| Crystal | Symmetry | System | Functional | Remark | Formation energy per atom [eV per atom] |
|---|---|---|---|---|---|
| Hf$_3$Ba$_3$As$_5$P | Cm, monoclinic | - | PET-OMat-S (machine-learned potential) | - | -1.05 |
| MgAl2Se4 | R-3m | - | DFT (LDA) | - | -0.95 |
| GaIn$_4$As$_4$Sb | Imm2, orthorhombic | - | DFT-r2SCAN | - | -0.33 |
| AgZnCsS$_2$ | Cmme, orthorhombic | - | MACE-MPA-0+D3(BJ) (machine-learned potential) | - | -0.82 |
| Ga8P2As4BiSb | I-42m | - | DFT-PBEsol | - | -0.22 |
| HgMg$_2$Se$_2$Te | Cmc2$_1$, orthorhombic | - | DFT-HSE06 | doubtful: it includes the strain energy of another functional's geometry | -0.96 |
| ordered CdSe$_{0.5}$Te$_{0.5}$ | Pmn2$_1$, orthorhombic | - | DFT (LDA) | doubtful: it includes the strain energy of another functional's geometry | -0.42 |
| AlPtSc | Pnma, orthorhombic | - | r2SCAN+SOC | doubtful: it includes the strain energy of another functional's geometry | -1.24 |
| TaMg$_2$N$_3$ | C2/m, monoclinic | - | r2SCAN+rVV10 | doubtful: it includes the strain energy of another functional's geometry | -1.42 |
| η-Cu$_3$Ti$_3$O | - | - | DFT-r2SCAN | - | -0.91 |
| Bi$_2$BaAs | C2/m, monoclinic | - | DFT-r2SCAN | - | -0.58 |
| Y$_2$TeSe$_2$ | C2/m, monoclinic | - | DFT-r2SCAN | - | -2.04 |
| ordered K$_{0.4}$Li$_{0.6}$Br | C2/m, monoclinic | - | MACE-MPA-0 (machine-learned potential) | - | -1.75 |
| Ni$_2$Cu$_2$Au$_5$ | Imm2, orthorhombic | - | OFR2 | doubtful: it includes the strain energy of another functional's geometry | 0.04 |
| NbTa$_2$Hf$_9$O$_3$ | P$\bar{3}$m1, trigonal | - | DFT-r2SCAN | - | -1.13 |
| Mo$_2$Nb | I4/mmm, tetragonal | - | BLYP | doubtful: it includes the strain energy of another functional's geometry | -0.08 |
| TiCu2F8 | P-3m1 | - | DFT (LDA) | doubtful: it includes the strain energy of another functional's geometry | -2.37 |
| IrMoNbZr | F$\bar{4}$3m, cubic | - | DFT (LDA) | doubtful: it includes the strain energy of another functional's geometry | -0.42 |
| Ba3Hg2P4 | C2/m | - | PET-OMAD-S (machine-learned potential) | - | -0.77 |
| IrTiGe | Pnma, orthorhombic | - | DFT-HSE06 | - | -0.85 |
| SnGe$_6$Se$_3$S$_2$Te$_2$ | Imm2, orthorhombic | - | DFT-r2SCAN | - | -0.13 |
| Ga$_9$Cu$_2$Ca$_3$ | Immm, orthorhombic | - | r2SCAN+SOC | doubtful: it includes the strain energy of another functional's geometry | -0.43 |
| Pt$_3$Se$_4$Te$_2$ | Cm, monoclinic | two-dimensional structure, 1 monolayer | vdW-DF3-opt2 | doubtful: it includes the strain energy of another functional's geometry | -0.22 |
| RhBi2 | P21/c | - | DFT-r2SCAN | - | -0.22 |